HISS predicts that O vacancy close to the Ge(001)/GeO2 interface (1.9 Å into the amorphous GeO2 from interface 1, total charge 0, reaction: Ge-Ge + H2O → Ge-OH + H-Ge) (remark: one path at one site in one model; may include a change elsewhere in the stack; not checked against measurements) has an energy of the initial state relative to the neutral site alone and H2O in the gas of -0.20 eV.
HSE predicts that In in place of Al close to the boundary between an amorphous Al2O3 film and the underlying bixbyite-structure In2O3(001) (5.7 Å into the amorphous Al2O3 from interface 1, at a site bonded to 6 O, Fermi level at the VBM of bixbyite In2O3, against tetragonal In and fcc Al) (remark: one site in one model; a hybrid's energy for a metal is a doubtful reference; not checked against measurements) has a formation energy (charge 0) of 5.17 eV.
TASK on r2SCAN+rVV10 geometries gives 2H-MoS2 (P63/mmc) containing 2.3×10²¹ cm⁻³ substitutional O_S defects (6.25% of S sites) (bulk layered material, ordered neutral dopants, lattice constants fixed at pristine r2SCAN+rVV10 values, SOC neglected) (remark: not checked against measurements) an energy of the conduction valley at K relative to the valley between Γ and K (undoped host) of -0.071 eV and a change on doping in the energy of the conduction valley at K relative to the valley between Γ and K of -0.199 eV.
binary-encounter-Bethe (BEB) theory on G0W0 levels//ωB97X-D3(BJ) predicts that gaseous MoO2ClI (name: chloroiododioxomolybdenum) (remark: not checked against measurements) has a peak total electron-impact ionization cross section of 15.2 Å² and an electron energy at the peak of the ionization cross section of 74 eV.
r²SCAN predicts that an Ru atom dissolved interstitially in amorphous AlN (charge state +2, ground-state site in each structural model, averaged over models) (remark: a learned potential made the glass) has a Bader charge of Ru of 0.38 e.
binary-encounter-Bethe (BEB) theory on G0W0 levels//ωB97X-D3(BJ) gives gaseous TeEt2 (name: diethyltellurium) (remark: not checked against measurements) a total electron-impact ionization cross section at 50 eV of 17.9 Å², a total electron-impact ionization cross section at 70 eV of 18.2 Å², a total electron-impact ionization cross section at 100 eV of 17.1 Å², a total electron-impact ionization cross section at 200 eV of 13.0 Å², a total electron-impact ionization cross section at 500 eV of 7.34 Å² and a total electron-impact ionization cross section at 1000 eV of 4.38 Å².
r2SCAN+rVV10 predicts that the reaction Zn-O + NH3 → Zn-NH2 + H-O of one molecule with one Zn-O bond in ZnSnO3 (amorphous) (for cleavage of one typical Zn–O bond of length 1.91 Å, Zn center bound to 4 O, departing O bound to 2 Zn and 1 Sn, angles at O of 103° and 117° to the bond) (remark: this method missed its lab check on reaction energies; a learned potential made the glass; other bonds change too; the search is unsure in glasses with a metal; includes a lasting rearrangement of the glass) has a free energy of reaction (each gas at 1 bar, 25 °C) of 1.65 eV, a free energy of reaction (each gas at 1 bar, 400 °C) of 2.32 eV and a free energy of reaction (each gas at 1 bar, 900 °C) of 3.17 eV.
harmonic transition-state theory on optB88-vdW//rev-vdW-DF2 predicts that SiH2I2(a) → SiH2I(a) + I(a) on Si-terminated NbSi2(10-12) predosed to a coverage of 9.1 Cl atoms/nm² (slab cell with a surface area of 1.53 nm²) (remark: the same calculation in rev-vdW-DF2 missed its lab check on clean surfaces' barriers; the layer has a lower arrangement that the search missed; the surface itself rearranges; counts from the reactant's rearranged layer; the top may be too high, as its layer is in a higher form than the reactant's; the search may have missed a lower arrangement of the layer; may include a further rebuilding of the surface) has a log10 of the reaction probability per collision from the gas (300 °C, if the layer doesn't block it) of -25.3.
r²SCAN predicts that the complex formed by a Be dopant on a Ga site and a N vacancy in alpha-GaN (charge +2, Cs symmetry, local vibrational mode: the 5th highest of 5, in a phonon gap) (remark: its lab check passed, but had no case like this) has an isotope shift of the harmonic wavenumber (¹⁵N in place of ¹⁴N at an N 1.71 Å from the defect's Be) of -5.3 cm-1.
rev-vdW-DF2 predicts that the reaction MoF6* + SiCl3* → MoF5* + SiCl3F* on Si-terminated hexagonal MoSi2(10-11) (remark: this method puts whole depositions too far uphill; the surface itself rearranges) has a reaction energy (each species adsorbed separately) of -0.67 eV.
HSE06 on r2SCAN geometries gives a Ga atom (bonded to 4 O; 3.06 Å from the defect) at interstitial H (charge +1; as a hydroxyl; nearest metals Ga at 2.5 Å, Ga at 2.6 Å, Ga at 3.1 Å, Ga at 3.4 Å and Ga at 3.5 Å) in a-Ga-Zn-O (cation ratio Ga:Zn = 5:1) (remark: such values missed their lab check; a learned potential made the glass; the sign means little, as η is near 1) a quadrupole coupling C_Q of ⁷¹Ga of 20.8 MHz.
BEEF-vdW on rev-vdW-DF2 geometries gives an ordered monolayer of the thiol C18H38S (R-SH → RS* + ½ H2, R = octadecyl) on pristine Ta-terminated θ-TaN (0001) surface (Γ = 4.48 molecules nm⁻², 1/cell) (remark: this kind of calculation missed its lab check; such changes were mostly too negative) a change in work function on coating of -1.86 eV.
r2SCAN on r2SCAN+rVV10 geometries gives Si-substituted 2H-MoS2 (P63/mmc, 2.08% of S replaced, N_Si = 7.7×10²⁰ cm⁻³) (bulk layered material, ordered neutral dopants, lattice constants fixed at pristine r2SCAN+rVV10 values, SOC neglected) (remark: not checked against measurements; the valence band edge is ill-defined) a theoretical mean energy of the impurity band in the gap (above the valence band edge) of 0.20 eV, a theoretical bottom of the impurity band in the gap (above the valence band edge) of 0.12 eV, a theoretical top of the impurity band in the gap (above the valence band edge) of 0.37 eV, a filling of the impurity band in the gap of 0.0 %, a share on Si of the impurity band in the gap of 21 % and a share on Si's neighbors of the impurity band in the gap of 23 %.
r2SCAN+rVV10 gives a surface Ir atom (bonded to 9 Ir, and to I of the adsorbate; level with the adsorbate-free surface's top heavy atom; one of 5 alike) beside intact adsorbed TiI4 on clean Ir(111) surface (coverage 0.98 × 10¹⁴ cm⁻²) (remark: partly dissociated, with a bond stretched by over 18%; at best metastable, as a reacted form is lower) a shortest bond length Ir-Ir of 2.68 Å, a longest bond length Ir-Ir of 2.75 Å and a bond length Ir-I (to the adsorbate) of 2.72 Å.
r2SCAN+rVV10 gives Mg/Mo co-substituted Pca2₁ HfO2 (Mg on 3.12% of cation sites, Mo on 3.12% of cation sites) (zero stress, one Hf30MgMoO64 SQS supercell, coherent switching, oxygen moving across the cation planes, Pbcm pathway) a mean travel of the anions relative to the cations of 0.699 Å and an effective charge of an anion over its travel of -2.03 e.
r²SCAN gives a Sr dopant on a Si site in orthorhombic Si2CN4 (space group Aea2) (remark: this charge state isn't settled) a distance from the Sr atom to its nearest neighbour, N (charge -2) of 2.38 Å and a displacement of the Sr atom from the lattice site (charge -2) of 1.18 Å.